First-principles data

At the anisotropic Eliashberg theory in r2SCAN level, Sc2MgO in R-3m shows a r2SCAN superconducting critical temperature from the anisotropic Eliashberg equations with any spin–orbit coupling (SOC) correction applied of 1.0 K.
According to anisotropic Eliashberg theory in r2SCAN, Ti3VC4 in R-3m (spin-orbit: if heavy) has a r2SCAN superconducting critical temperature from the anisotropic Eliashberg equations with any spin–orbit coupling (SOC) correction applied of 2.9 K.
At the anisotropic Eliashberg theory in r2SCAN level, Sr2Mg16In in R3m shows a r2SCAN superconducting critical temperature from the anisotropic Eliashberg equations with any spin–orbit coupling (SOC) correction applied of 0.0 K.
According to anisotropic Eliashberg theory in r2SCAN, Sc4NS3 in Cmmm (spin-orbit: if heavy) has a r2SCAN superconducting critical temperature from the anisotropic Eliashberg equations with any spin–orbit coupling (SOC) correction applied of 0.3 K.
At the anisotropic Eliashberg theory in r2SCAN level, Pd3Al2 in I4/mmm shows a r2SCAN superconducting critical temperature from the anisotropic Eliashberg equations with any spin–orbit coupling (SOC) correction applied of 0.0 K.
At the anisotropic Eliashberg theory in r2SCAN level, ScMgMo in P4/nmm shows a r2SCAN superconducting critical temperature from the anisotropic Eliashberg equations with any spin–orbit coupling (SOC) correction applied of 0.1 K.
According to anisotropic Eliashberg theory in r2SCAN, Sc4ZnAl3 in R-3m has a r2SCAN superconducting critical temperature from the anisotropic Eliashberg equations with any spin–orbit coupling (SOC) correction applied of 0.0 K.
According to anisotropic Eliashberg theory in r2SCAN, Sc4P3Se in Cmmm has a r2SCAN superconducting critical temperature from the anisotropic Eliashberg equations with any spin–orbit coupling (SOC) correction applied of 0.0 K.